Relaxed structures from a DFT study of RuCp2 adsorbed on AlN(10-10), with one OH on each top Al and one H on each top N

They can include metastable forms and reference structures, such as a clean host or a free molecule. Learned potentials proposed many of the starting structures, and made any amorphous part.

A slab (Al48C10H34N48O12Ru), relaxed in r2SCAN+rVV10 with the first 66 atoms held:
153
Lattice="10.556 0 0 -4.6852 8.7729 0 0 0 34" pbc="T T F"
H 3.759 1.331 5
H 6.495 2.793 5.001
H -1.322 4.256 5
H 1.415 5.717 5.001
H 4.154 7.18 5
H -3.665 8.642 5.001
O 1.744 0.235 5.521
O 4.482 1.697 5.521
O 7.219 3.159 5.521
O -0.599 4.622 5.521
O 2.139 6.083 5.521
O 4.877 7.546 5.521
H 8.129 1.276 6.295
H 0.311 2.738 6.295
H 3.049 4.2 6.295
H 5.787 5.662 6.295
H -2.032 7.125 6.295
H 0.706 8.587 6.295
Al 1.382 0.71 7.15
N 8.305 0.917 7.241
Al 4.12 2.172 7.15
N 0.487 2.38 7.241
Al 6.857 3.634 7.15
N 3.225 3.842 7.241
Al -0.961 5.096 7.15
N 5.963 5.304 7.241
Al 1.777 6.558 7.15
N -1.856 6.766 7.241
Al 4.515 8.021 7.15
N 0.882 8.228 7.241
Al 6.636 0.75 8.088
N 3.014 0.944 8.072
Al -1.182 2.212 8.088
N 5.751 2.406 8.072
Al 1.556 3.675 8.088
N 8.489 3.868 8.072
Al 4.293 5.137 8.088
N 0.671 5.33 8.072
Al -3.525 6.599 8.088
N 3.409 6.792 8.072
Al -0.787 8.061 8.088
N -4.409 8.254 8.072
N 6.924 0.212 9.869
Al 2.738 1.462 9.861
N -0.894 1.675 9.868
Al 5.475 2.924 9.861
N 1.844 3.137 9.868
Al -2.343 4.386 9.861
N 4.582 4.599 9.869
Al 0.395 5.848 9.861
N -3.237 6.061 9.869
Al 3.133 7.31 9.861
N -0.499 7.523 9.869
Al -4.685 8.772 9.861
Al 5.278 0.001 10.768
N 1.645 0.212 10.762
Al 8.015 1.463 10.768
N 4.383 1.675 10.762
Al 0.197 2.925 10.768
N 7.121 3.137 10.762
Al 2.935 4.387 10.768
N -0.697 4.599 10.762
Al 5.673 5.849 10.768
N 2.041 6.061 10.762
Al -2.145 7.311 10.768
N 4.778 7.523 10.762
Al 1.368 0.731 12.552
N 8.295 0.944 12.555
Al 4.105 2.193 12.551
N 0.475 2.406 12.558
Al 6.845 3.657 12.551
N 3.21 3.867 12.557
Al -0.974 5.118 12.553
N 5.951 5.33 12.556
Al 1.763 6.58 12.553
N -1.867 6.793 12.559
Al 4.502 8.043 12.552
N 0.868 8.253 12.558
N 5.754 2.405 13.445
N 3.41 6.791 13.449
Al 6.648 0.731 13.453
N 3.014 0.942 13.453
Al -1.17 2.193 13.458
Al 1.565 3.655 13.461
N -2.065 3.868 13.453
Al 4.303 5.117 13.454
N 0.671 5.33 13.457
Al -3.514 6.579 13.459
Al -0.776 8.04 13.464
N -4.408 8.255 13.454
Al -0.01 0.022 15.235
N 6.927 0.214 15.235
Al 2.728 1.483 15.231
N -0.893 1.677 15.246
Al 5.467 2.945 15.222
Al -2.353 4.406 15.233
N 4.579 4.597 15.237
Al 0.385 5.869 15.238
N 7.317 6.06 15.245
Al 3.123 7.331 15.228
N 1.841 3.137 15.252
N -0.503 7.523 15.259
N 1.663 0.191 16.084
N 4.402 1.649 16.07
N 7.135 3.11 16.075
N -0.685 4.577 16.088
N 2.058 6.037 16.079
N 4.794 7.497 16.078
Al 8.024 1.439 16.161
Al 0.205 2.903 16.174
Al 2.947 4.366 16.168
Al 5.678 5.821 16.162
Al -2.143 7.286 16.177
Al 0.612 8.751 16.168
H 1.467 0.546 17.028
H 4.211 2.026 17.006
H 6.93 3.453 17.021
H -0.88 4.92 17.036
H 1.861 6.393 17.023
H 4.58 7.836 17.024
O 8.208 0.864 17.788
O 0.365 2.318 17.799
O 3.163 3.798 17.794
O 5.837 5.23 17.786
O -2.036 6.688 17.801
O 0.87 8.204 17.789
H 8.93 1.234 18.308
H 3.9 4.188 18.282
H 6.528 5.645 18.313
H 1.6 8.622 18.263
H 1.078 2.644 18.36
H -1.606 7.2 18.493
H -4.237 8.266 18.71
H 3.733 1.203 18.829
C -4.252 8.27 19.788
C 3.689 1.153 19.903
H -0.522 1.464 20.279
H -3.302 6.306 20.318
H -0.008 7.969 20.335
H 2.708 3.084 20.459
C -0.089 0.536 20.619
C -3.761 7.229 20.637
C 4.184 0.081 20.706
C 3.143 2.148 20.77
Ru 2.033 0.289 21.036
C 0.077 0.136 21.98
C -3.982 7.625 21.991
C 3.942 0.412 22.074
C 3.301 1.689 22.114
H -0.218 0.705 22.848
H -3.722 7.053 22.868
H -0.48 8.58 22.928
H 2.996 2.216 23.004

A slab (Al48C10H34N48O12Ru), relaxed in r2SCAN+rVV10 with the first 66 atoms held:
153
Lattice="10.556 0 0 -4.6852 8.7729 0 0 0 34" pbc="T T F"
H 3.759 1.331 5
H 6.495 2.793 5.001
H -1.322 4.256 5
H 1.415 5.717 5.001
H 4.154 7.18 5
H -3.665 8.642 5.001
O 1.744 0.235 5.521
O 4.482 1.697 5.521
O 7.219 3.159 5.521
O -0.599 4.622 5.521
O 2.139 6.083 5.521
O 4.877 7.546 5.521
H 8.129 1.276 6.295
H 0.311 2.738 6.295
H 3.049 4.2 6.295
H 5.787 5.662 6.295
H -2.032 7.125 6.295
H 0.706 8.587 6.295
Al 1.382 0.71 7.15
N 8.305 0.917 7.241
Al 4.12 2.172 7.15
N 0.487 2.38 7.241
Al 6.857 3.634 7.15
N 3.225 3.842 7.241
Al -0.961 5.096 7.15
N 5.963 5.304 7.241
Al 1.777 6.558 7.15
N -1.856 6.766 7.241
Al 4.515 8.021 7.15
N 0.882 8.228 7.241
Al 6.636 0.75 8.088
N 3.014 0.944 8.072
Al -1.182 2.212 8.088
N 5.751 2.406 8.072
Al 1.556 3.675 8.088
N 8.489 3.868 8.072
Al 4.293 5.137 8.088
N 0.671 5.33 8.072
Al -3.525 6.599 8.088
N 3.409 6.792 8.072
Al -0.787 8.061 8.088
N -4.409 8.254 8.072
N 6.924 0.212 9.869
Al 2.738 1.462 9.861
N -0.894 1.675 9.868
Al 5.475 2.924 9.861
N 1.844 3.137 9.868
Al -2.343 4.386 9.861
N 4.582 4.599 9.869
Al 0.395 5.848 9.861
N -3.237 6.061 9.869
Al 3.133 7.31 9.861
N -0.499 7.523 9.869
Al -4.685 8.772 9.861
Al 5.278 0.001 10.768
N 1.645 0.212 10.762
Al 8.015 1.463 10.768
N 4.383 1.675 10.762
Al 0.197 2.925 10.768
N 7.121 3.137 10.762
Al 2.935 4.387 10.768
N -0.697 4.599 10.762
Al 5.673 5.849 10.768
N 2.041 6.061 10.762
Al -2.145 7.311 10.768
N 4.778 7.523 10.762
Al 1.369 0.732 12.553
N 8.292 0.943 12.554
Al 4.105 2.193 12.553
N 0.476 2.407 12.558
Al 6.844 3.656 12.551
N 3.211 3.867 12.56
Al -0.973 5.118 12.553
N 5.951 5.33 12.555
Al 1.762 6.579 12.553
N -1.866 6.793 12.558
Al 4.501 8.043 12.551
N 0.868 8.253 12.558
N 5.753 2.405 13.45
N 3.409 6.792 13.45
N -4.408 8.253 13.45
Al 6.646 0.73 13.456
N 3.014 0.944 13.456
Al 9.383 2.193 13.453
Al 1.567 3.654 13.466
N -2.066 3.868 13.45
Al 4.306 5.119 13.455
N 0.672 5.329 13.457
Al -3.513 6.579 13.457
Al -0.776 8.042 13.463
Al -0.012 0.021 15.228
N 6.922 0.212 15.243
Al 2.727 1.483 15.238
N 9.657 1.673 15.233
Al 5.465 2.945 15.228
Al -2.353 4.406 15.23
N 4.587 4.603 15.238
Al 0.385 5.868 15.237
N -3.234 6.063 15.243
Al 3.123 7.331 15.229
N 1.841 3.139 15.263
N -0.5 7.523 15.254
N 1.658 0.19 16.081
N 4.399 1.651 16.08
N 7.136 3.111 16.076
N -0.683 4.573 16.087
N 2.057 6.037 16.081
N 4.793 7.497 16.076
Al 8.025 1.437 16.164
Al 0.195 2.894 16.17
Al 2.957 4.368 16.172
Al 5.687 5.827 16.165
Al -2.139 7.291 16.172
Al 0.604 8.752 16.172
H 1.451 0.535 17.026
H 4.207 2.011 17.023
H 6.934 3.455 17.022
H -0.899 4.928 17.027
H 1.864 6.401 17.022
H 4.593 7.844 17.022
O 8.218 0.882 17.799
O 0.286 2.234 17.764
O 3.24 3.843 17.796
O 5.9 5.274 17.798
O -1.99 6.706 17.797
O 0.814 8.187 17.798
H 8.988 1.268 18.24
H 3.978 4.26 18.258
H 6.635 5.672 18.282
H 1.518 8.592 18.317
H -1.301 7.052 18.374
H 0.651 2.677 18.542
H 0.853 5.009 18.693
H -1.511 3.794 19.289
H 2.624 1.935 19.415
C 0.369 4.97 19.658
C -0.869 4.324 19.977
H 0.326 0.675 20.091
C 2.175 1.9 20.397
C 0.956 1.246 20.756
C 0.886 5.553 20.854
H 1.804 6.113 20.937
Ru 0.749 3.394 21.111
C -1.111 4.508 21.372
C 2.696 2.53 21.567
H 3.608 3.104 21.621
H -1.968 4.144 21.917
C -0.029 5.266 21.913
C 0.724 1.472 22.146
C 1.801 2.266 22.648
H -0.114 1.104 22.718
H 0.077 5.573 22.942
H 1.917 2.605 23.666

A slab (Al48C10H34N48O12Ru), relaxed in r2SCAN+rVV10 with the first 66 atoms held:
153
Lattice="10.556 0 0 -4.6852 8.7729 0 0 0 34" pbc="T T F"
H 3.759 1.331 5
H 6.495 2.793 5.001
H -1.322 4.256 5
H 1.415 5.717 5.001
H 4.154 7.18 5
H -3.665 8.642 5.001
O 1.744 0.235 5.521
O 4.482 1.697 5.521
O 7.219 3.159 5.521
O -0.599 4.622 5.521
O 2.139 6.083 5.521
O 4.877 7.546 5.521
H 8.129 1.276 6.295
H 0.311 2.738 6.295
H 3.049 4.2 6.295
H 5.787 5.662 6.295
H -2.032 7.125 6.295
H 0.706 8.587 6.295
Al 1.382 0.71 7.15
N 8.305 0.917 7.241
Al 4.12 2.172 7.15
N 0.487 2.38 7.241
Al 6.857 3.634 7.15
N 3.225 3.842 7.241
Al -0.961 5.096 7.15
N 5.963 5.304 7.241
Al 1.777 6.558 7.15
N -1.856 6.766 7.241
Al 4.515 8.021 7.15
N 0.882 8.228 7.241
Al 6.636 0.75 8.088
N 3.014 0.944 8.072
Al -1.182 2.212 8.088
N 5.751 2.406 8.072
Al 1.556 3.675 8.088
N 8.489 3.868 8.072
Al 4.293 5.137 8.088
N 0.671 5.33 8.072
Al -3.525 6.599 8.088
N 3.409 6.792 8.072
Al -0.787 8.061 8.088
N -4.409 8.254 8.072
N 6.924 0.212 9.869
Al 2.738 1.462 9.861
N -0.894 1.675 9.868
Al 5.475 2.924 9.861
N 1.844 3.137 9.868
Al -2.343 4.386 9.861
N 4.582 4.599 9.869
Al 0.395 5.848 9.861
N -3.237 6.061 9.869
Al 3.133 7.31 9.861
N -0.499 7.523 9.869
Al -4.685 8.772 9.861
Al 5.278 0.001 10.768
N 1.645 0.212 10.762
Al 8.015 1.463 10.768
N 4.383 1.675 10.762
Al 0.197 2.925 10.768
N 7.121 3.137 10.762
Al 2.935 4.387 10.768
N -0.697 4.599 10.762
Al 5.673 5.849 10.768
N 2.041 6.061 10.762
Al -2.145 7.311 10.768
N 4.778 7.523 10.762
Al 1.368 0.732 12.551
N 8.291 0.943 12.558
Al 4.107 2.194 12.553
N 0.474 2.405 12.554
Al 6.843 3.656 12.553
N 3.214 3.869 12.558
Al -0.974 5.118 12.551
N 5.948 5.33 12.56
Al 1.764 6.581 12.552
N -1.867 6.792 12.555
Al 4.5 8.041 12.553
N 0.872 8.255 12.558
N 3.015 0.942 13.45
N -2.065 3.867 13.45
N -4.409 8.254 13.45
Al 6.647 0.731 13.463
Al -1.172 2.193 13.456
N 5.752 2.407 13.456
Al 1.565 3.655 13.453
Al 4.304 5.117 13.466
N 0.672 5.33 13.45
Al -3.512 6.581 13.455
N 3.409 6.791 13.457
Al -0.775 8.042 13.456
Al -0.01 0.02 15.228
Al 2.726 1.483 15.228
N 9.66 1.674 15.243
Al 5.465 2.945 15.237
N 1.84 3.135 15.233
Al -2.353 4.407 15.228
Al 0.385 5.869 15.23
N -3.232 6.064 15.238
Al 3.122 7.331 15.237
N -0.496 7.525 15.242
N 6.922 0.213 15.254
N 4.579 4.601 15.263
N 1.66 0.187 16.076
N 4.395 1.652 16.08
N 7.137 3.113 16.08
N -0.682 4.574 16.076
N 2.055 6.035 16.087
N 4.794 7.499 16.08
Al 8.027 1.441 16.172
Al 0.207 2.9 16.164
Al 2.934 4.357 16.171
Al 5.694 5.83 16.172
Al -2.132 7.288 16.164
Al 0.598 8.754 16.171
H 1.46 0.532 17.022
H 4.191 1.997 17.025
H 6.944 3.471 17.023
H -0.884 4.918 17.022
H 1.837 6.391 17.026
H 4.602 7.863 17.021
O 8.241 0.875 17.798
O 0.399 2.345 17.8
O 3.03 3.699 17.767
O 5.975 5.305 17.797
O -1.92 6.735 17.798
O 0.74 8.169 17.796
H 1.167 2.728 18.245
H 8.947 1.282 18.312
H 6.712 5.723 18.259
H -1.185 7.133 18.282
H 1.423 8.516 18.38
H 3.387 4.15 18.545
H 3.511 6.519 18.716
H 1.182 5.216 19.246
H 5.377 3.516 19.493
C 3.005 6.459 19.669
C 1.784 5.768 19.953
H 3.11 2.167 20.099
C 4.901 3.462 20.461
C 3.697 2.761 20.783
C 3.464 7.062 20.878
H 4.358 7.657 20.987
Ru 3.4 4.899 21.133
C 1.493 5.945 21.339
C 5.363 4.109 21.647
H 6.25 4.717 21.73
H 0.636 5.548 21.861
C 2.531 6.742 21.911
C 3.415 2.976 22.166
H 2.575 2.577 22.712
C 4.446 3.809 22.701
H 2.596 7.052 22.942
H 4.518 4.15 23.722

A slab (Al48C10H34N48O12Ru), relaxed in r2SCAN+rVV10 with the first 66 atoms held:
153
Lattice="10.556 0 0 -4.6852 8.7729 0 0 0 34" pbc="T T F"
H 3.759 1.331 5
H 6.495 2.793 5.001
H -1.322 4.256 5
H 1.415 5.717 5.001
H 4.154 7.18 5
H -3.665 8.642 5.001
O 1.744 0.235 5.521
O 4.482 1.697 5.521
O 7.219 3.159 5.521
O -0.599 4.622 5.521
O 2.139 6.083 5.521
O 4.877 7.546 5.521
H 8.129 1.276 6.295
H 0.311 2.738 6.295
H 3.049 4.2 6.295
H 5.787 5.662 6.295
H -2.032 7.125 6.295
H 0.706 8.587 6.295
Al 1.382 0.71 7.15
N 8.305 0.917 7.241
Al 4.12 2.172 7.15
N 0.487 2.38 7.241
Al 6.857 3.634 7.15
N 3.225 3.842 7.241
Al -0.961 5.096 7.15
N 5.963 5.304 7.241
Al 1.777 6.558 7.15
N -1.856 6.766 7.241
Al 4.515 8.021 7.15
N 0.882 8.228 7.241
Al 6.636 0.75 8.088
N 3.014 0.944 8.072
Al -1.182 2.212 8.088
N 5.751 2.406 8.072
Al 1.556 3.675 8.088
N 8.489 3.868 8.072
Al 4.293 5.137 8.088
N 0.671 5.33 8.072
Al -3.525 6.599 8.088
N 3.409 6.792 8.072
Al -0.787 8.061 8.088
N -4.409 8.254 8.072
N 6.924 0.212 9.869
Al 2.738 1.462 9.861
N -0.894 1.675 9.868
Al 5.475 2.924 9.861
N 1.844 3.137 9.868
Al -2.343 4.386 9.861
N 4.582 4.599 9.869
Al 0.395 5.848 9.861
N -3.237 6.061 9.869
Al 3.133 7.31 9.861
N -0.499 7.523 9.869
Al -4.685 8.772 9.861
Al 5.278 0.001 10.768
N 1.645 0.212 10.762
Al 8.015 1.463 10.768
N 4.383 1.675 10.762
Al 0.197 2.925 10.768
N 7.121 3.137 10.762
Al 2.935 4.387 10.768
N -0.697 4.599 10.762
Al 5.673 5.849 10.768
N 2.041 6.061 10.762
Al -2.145 7.311 10.768
N 4.778 7.523 10.762
Al 1.367 0.731 12.553
N 8.295 0.944 12.558
Al 4.106 2.194 12.551
N 0.473 2.405 12.558
Al 6.844 3.656 12.553
N 3.211 3.867 12.555
Al -0.975 5.118 12.553
N 5.952 5.331 12.558
Al 1.763 6.58 12.551
N -1.87 6.792 12.56
Al 4.502 8.043 12.552
N 0.871 8.255 12.555
N 3.014 0.943 13.45
N 0.672 5.329 13.45
Al 6.648 0.731 13.457
Al -1.172 2.193 13.463
N 5.753 2.404 13.45
Al 1.566 3.654 13.457
N -2.067 3.869 13.456
Al 4.303 5.117 13.453
Al -3.514 6.578 13.466
N 3.41 6.792 13.451
Al -0.775 8.043 13.454
N 6.147 8.253 13.457
Al -0.011 0.02 15.236
N 6.927 0.214 15.243
Al 2.727 1.482 15.228
Al 5.464 2.944 15.228
N 1.841 3.135 15.243
Al -2.353 4.407 15.238
N 4.577 4.596 15.233
Al 0.385 5.869 15.228
Al 3.123 7.33 15.23
N -0.494 7.526 15.238
N 9.66 1.675 15.253
N 7.316 6.062 15.263
N 1.661 0.188 16.08
N 4.398 1.649 16.076
N 7.133 3.113 16.082
N -0.681 4.575 16.08
N 2.056 6.035 16.076
N 4.793 7.498 16.087
Al 8.022 1.441 16.172
Al 0.209 2.903 16.172
Al 2.944 4.361 16.164
Al 5.67 5.819 16.171
Al -2.124 7.292 16.171
Al 0.606 8.751 16.165
H 1.468 0.551 17.022
H 4.197 1.994 17.022
H 6.926 3.458 17.027
H -0.874 4.934 17.023
H 1.855 6.379 17.022
H 4.576 7.852 17.026
O 8.174 0.854 17.798
O 0.417 2.336 17.798
O 3.137 3.805 17.799
O 5.756 5.162 17.768
O -1.845 6.762 17.794
O 0.817 8.199 17.799
H 3.902 4.194 18.244
H 1.12 2.74 18.317
H -1.112 7.18 18.264
H 1.552 8.598 18.283
H 8.857 1.212 18.374
H 6.133 5.6 18.544
H 6.307 7.929 18.728
H -2.447 4.828 19.361
H 3.964 6.721 19.392
C 5.864 7.873 19.712
H 5.816 3.571 20.07
C 4.635 7.231 20.067
C 7.682 4.778 20.352
C 6.467 4.126 20.73
C -4.124 8.431 20.897
H 1.486 0.21 20.954
Ru 6.286 6.269 21.127
C -2.319 5.384 21.519
C 4.447 7.394 21.473
H -1.401 5.95 21.561
H 3.609 7.026 22.045
C 5.556 8.133 21.985
C 6.271 4.331 22.129
C 7.366 5.107 22.618
H 5.444 3.96 22.714
H 5.709 8.418 23.015
H 7.511 5.428 23.638
